Computed values

Calculations on orthorhombic AuEu (Cmcm) with r2SCAN yield a net magnetic moment μ of 3.64 μB/atom.
Calculations on trigonal Al₁₀WTi (P312) ((0001) biaxial strain, ε∥ = +1.5%, ε⊥ = 0) with rVV10 (remark: doubtful) yield a net magnetic moment μ of 0.01 μB/atom.
With HSE06, we obtain for monoclinic VMnSe₃ (P2₁/m) (+2.25% biaxial strain parallel to (001)) a net magnetic moment μ of 0.00 μB/atom.
Calculations on CrNi3Al2 (Cmmm) (spins 120° spiral) with LDA yield a net magnetic moment μ of 0.00 μB/atom.
With HSE06, we obtain for tetragonal VRbCsF₂Br₄ (I4̄m2) a net magnetic moment μ of 0.11 μB/atom.
Calculations on hexagonal Au₂Ni₇ (P6̄2m) with BLYP yield a net magnetic moment μ of 0.47 μB/atom.
Calculations on cubic PdMnFe₂ (Fm3̄m) (at 20 gigapascals) with vdW-DF-cx yield a net magnetic moment μ of 1.64 μB/atom.
Calculations on cubic Ru₃Si (Fm3̄m) with HSE06 yield a net magnetic moment μ of 0.97 μB/atom.
With PBEsol, we obtain for UGeSe (I4/mmm) (+1% uniaxial strain along [001]) a net magnetic moment μ of 0.62 μB/atom.
With r2SCAN, we obtain for orthorhombic Ni₄Co₂FeMn (Pmm2) (lattice fixed to that of MnFePd₂Ni₄) a net magnetic moment μ of 1.67 μB/atom.
With r2SCAN, we obtain for cubic PbCo₂Mn (Fm3̄m) a net magnetic moment μ of 1.39 μB/atom.
With WC, we obtain for hexagonal Sn₂ZnNiU₂ (P6̄m2) (+2% biaxial strain parallel to (0001)) a net magnetic moment μ of 0.88 μB/atom.
With r2SCAN, we obtain for tetragonal Fe₂Cu₂Sr₃O₅Se₂ (I4/mmm) a net magnetic moment μ of 0.67 μB/atom.
Calculations on Fe5Sn (P4/mmm) with LDA yield a net magnetic moment μ of 2.00 μB/atom.
Calculations on tetragonal Zn₄Cu₃Mn (P4/mmm) with optPBE-vdW yield a net magnetic moment μ of 0.32 μB/atom.
Calculations on orthorhombic VLiPO₅ (Aem2) with PBEsol yield a net magnetic moment μ of 0.12 μB/atom.
Calculations on orthorhombic Ni₆PdFe₅ (Cmmm) (uniaxially strained by -4.5% along [100]) with r2SCAN yield a net magnetic moment μ of 1.56 μB/atom.
Calculations on orthorhombic Al₄CuMnSc₂ (Amm2) with r2SCAN yield a net magnetic moment μ of 0.30 μB/atom.
With PBEsol, we obtain for orthorhombic CoFeB₂ (Amm2) a net magnetic moment μ of 0.18 μB/atom.
With PBEsol+U, we obtain for tetragonal Mg₄Eu₃Sr (P4/mmm) a net magnetic moment μ of 2.72 μB/atom.
Calculations on MnFeNi2 (Pmmm) (+3% uniaxial strain along [001], other dimensions held) with PBEsol (remark: not the ground state) yield a net magnetic moment μ of 1.33 μB/atom.
With r2SCAN, we obtain for Mg2In3MnS8 (R-3m) (at 0.5 GPa) a net magnetic moment μ of 0.29 μB/atom.
With PBEsol, we obtain for tetragonal NiBa₂P₂ (I4/mmm) a net magnetic moment μ of 0.17 μB/atom.
With r2SCAN+D3(BJ), we obtain for rhombohedral VSb₃Te₈ (R3̄m) a net magnetic moment μ of 0.12 μB/atom.
Calculations on tetragonal IrBaRb₂O₄ (P4̄m2) with PBEsol yield a net magnetic moment μ of 0.00 μB/atom.
With vdW-DF-C09, we obtain for CrMn2Pd (Fm-3m) (remark: doubtful) a net magnetic moment μ of 1.14 μB/atom.
With HSE12s, we obtain for orthorhombic Al₂CoSO₈ (Cmmm) (+1.6% biaxial strain parallel to (001)) a net magnetic moment μ of 0.08 μB/atom.
Calculations on rhombohedral CuPrO₃ (R3̄c) with r2SCAN+SOC yield a net magnetic moment μ of 0.37 μB/atom.
With PBEsol, we obtain for tetragonal Zn₂CoFeMn₈ (I4/mmm) (remark: not the ground state; doubtful) a net magnetic moment μ of 0.31 μB/atom.
With optPBE-vdW, we obtain for Mn3Zn11 (Immm) (-2% biaxial strain in the (001) plane) a net magnetic moment μ of 0.55 μB/atom.
Calculations on rhombohedral FeTlCl₆ (R3̄) (parallel spins) with PBEsol yield a net magnetic moment μ of 0.62 μB/atom.
Calculations on FePtPd2 (P3m1) (spins tetrahedral) with PBEsol yield a net magnetic moment μ of 0.00 μB/atom.